Simulation summary

Q: What does rev-vdW-DF2 give for the band of the symmetric C-H stretch of CH2 bonded to C and N (the lower in wavenumber of 2 such; one mode per cell) at the reacting site after the step O-H* + Hf(NEtMe)4 → O-Hf(NEtMe)3* + HNEtMe on Si(100)-(2×1):H,OH (one of each per dimer, OH at the same end of every dimer in a row) (A_cell = 1.2 nm²) (remark: the product may have lower forms)?
A: The harmonic wavenumber is 2835 cm⁻¹.

Q: What does PBEsol ΔSCF on r2SCAN+rVV10 geometries give for a surface Ti atom (bonded to 5 Si, and to O of the adsorbate; level with the adsorbate-free surface's top heavy atom) beside reacted O2 (split into 2 × O (on Si and Ti)) on clean C54-TiSi2(001) slab (surface coverage 0.64 nm⁻²) (remark: its lab check passed, but had no case like this; the thin slab distorts; the surface is metastable, as it has a lower form; other products may be lower)?
A: The Ti 2p3/2 binding energy shift relative to the substrate peak is 0.94 eV.

Task: estimate the optB88-vdW//rev-vdW-DF2 result for CCHCHCO on Ru(10-11) (remark: the same calculation in rev-vdW-DF2 missed its lab check).
Answer: E_form (ref. CH4(g), H2O(g), H2(g)) 3.25 eV

Q: What does r2SCAN+rVV10 on rev-vdW-DF2 geometries give for an ordered monolayer of the silanetriol C11H27NO3Si (O-H* + R-Si(OH)3 → O-Si(OH)2R* + H2O, R = 11-aminoundecyl) on α-cristobalite SiO2(101) with 4.9 single silanols per nm² (4.9 molecules per nm², 2 per cell) (remark: this kind of calculation missed its lab check; such changes were mostly too negative; the silanes aren't cross-linked)?
A: The work function change upon coating (vacuum level shift, no band bending) is -0.52 eV.

Q: What does RPBE-D3//r2SCAN+rVV10 give for CH4 on OH-terminated 4H-SiC(0001), all top-layer Si dangling bonds capped by OH (molecular adsorption, coverage 1.02 nm⁻²) (remark: not checked against measurements; an idealized termination)?
A: The adsorption energy E_ads (negative = exothermic) is -0.14 eV.

Q: What does LDA give for anatase-type TiO2 containing 1 interstitial H and 1 Ti-site Lu for every 8 formula units (Cm symmetry, lowest in energy of the configurations tested, zero-stress cell, axes as in ideal anatase (a ≤ b), single domain at constant strain and 0 K) (remark: the same calculation in r2SCAN+rVV10 missed its lab check)?
A: The dielectric constant along b between fields of ±1 MV/cm is 55.7, the electric-field-induced polarisation at 1 MV/cm along the stiffer of +b and −b is 4.73 μC/cm², the energy-storage density W at E = 1 MV/cm (E ∥ b, stiffer polarity) is 2.30 J/cm³, the b-axis polarization induced by a 1 MV/cm field of the softer polarity is 4.96 μC/cm² and the b-axis energy storage density (ESD) at 1 MV/cm in the softer sense is 2.45 J/cm³.

Task: estimate the r²SCAN result for Re at the Mo/TiN coincidence phase boundary, (110) plane of Mo against the N-terminated (111) plane of TiN (substitution at the most open Mo site, coverage one solute per 0.98 nm², 14 and 13 surface cells matched, relative rotation 0.8°, TiN strained 0.2% and -2.7%) (remark: not checked against measurements; an idealized interface, with no sites tried inside the TiN).
Answer: E_seg relative to a substitutional site in bulk Mo (negative if bound) -0.09 eV

Task: estimate the HSE06 (partly with r2SCAN force constants) + T-matrix and Boltzmann transport result for the point defect H_i in ZnO (+1 charge state, 1 × 10²⁰ defects per cm³, excluding scattering by free carriers, isotropic average) (remark: the same calculation in r2SCAN missed its lab check on dopants that give free carriers; the defect's scattering is probably a little low; rough, as an atom is too loosely held to be harmonic).
Answer: lattice thermal conductivity at room temperature with a boundary scattering length of 20 nm 8.88 W m⁻¹ K⁻¹, lattice thermal conductivity at room temperature with a boundary scattering length of 100 nm 15.2 W m⁻¹ K⁻¹ and lattice thermal conductivity at room temperature with a boundary scattering length of 1000 nm 22.4 W m⁻¹ K⁻¹